NbOS (Cmmm, orthorhombic) by MACE-MPA-0 (machine-learned potential) → heat of formation -1.70 eV/atom
PtSiTi (F-43m, cubic), +1% uniaxial deformation along [001], cell otherwise fixed by GW (G0W0@PBEsol) → calculated E_g^dir 2.245 eV
Ge5Si (P3m1), +1.5% biaxial strain in the (11-20) plane by DFT (PBE) → lattice constant a 4.081 Å, c lattice constant 10.03 Å, ρ 4.537 g cm⁻³, mean nearest-neighbour distance 2.477 Å, minimum distance from Si to its nearest neighbors 2.457 Å, d_max from Si to its first coordination shell 2.490 Å
AlPd3 (Pm-3m, cubic) by LAK → electronic density of states near the Fermi level (within about 0.2 eV) 0.704 states/eV per atom, average v_F 3.811 10⁵ m/s
GaLuSb (Imma, orthorhombic) by MACE-MPA-0 (machine-learned potential) (remark: doubtful: it relaxed to a cell whose proportions differ from the given one's by over 8%) → softest optical mode frequency at q = 0 (negative if unstable) -79.42 cm^-1
Sb2S3 (antimony sulfide), sheet, +4.8% uniaxial strain along the shortest lattice vector by DFT (PBE) → VBM depth below vacuum 5.88 eV
Pt3Te8W (Imm2, orthorhombic) by rev-vdW-DF2 → ρ 9.467 g cm⁻³, mean nearest-neighbour distance 2.716 Å, lattice constant a 3.747 Å, unit-cell parameter b 25.40 Å, c lattice constant 6.598 Å, average distance from the Pt site to its 6 nearest neighbors 2.739 Å
ordered MnS0.5Se0.5 (R-3m, rhombohedral) by DFT (PBE) → largest atomic spin magnetic moment 3.992 μB
Co2Mo (Fd-3m, cubic) by SevenNet-0 (machine-learned potential) (remark: without LO-TO splitting) → highest phonon wavenumber at q = 0 (without LO–TO splitting) 397 cm^-1
Al (Fm-3m) by DFT-LDA → electronic density of states near the Fermi level (within about 0.2 eV) 0.401 states/eV per atom
InGaSb2 (P3m1), -1.2% uniaxial strain along [11-20] by DFT (PBEsol) → lattice constant a 4.445 Å, c lattice constant 7.351 Å, ρ 5.698 g cm⁻³, mean nearest-neighbour distance 2.689 Å, minimum distance from Ga to its nearest neighbors 2.654 Å, d_max from Ga to its first coordination shell 2.697 Å
ordered SnS0.5Se0.5 (R-3m, rhombohedral), at the lattice parameters of Pb2SSe by DFT-LDA → softest optical mode frequency at q = 0 (negative if unstable) -61.83 cm^-1